Computed values

Calculations on Al_La-Al_La in hexagonal lanthanum oxide (P-3m1) (charge +1, spin 1/2, about C1 symmetry, nucleus: La with 7 O at 2.35 to 2.81 Å, 2.81 Å from the atom with the most spin, mean of 2 alike) with PBEsol on HSE06 geometries (remark: the isotropic part lacks core polarization) yield an isotropic ¹³⁹La hyperfine coupling a of -7.88 MHz and an axial ¹³⁹La hyperfine coupling b (A∥ = a + 2b) of -0.65 MHz.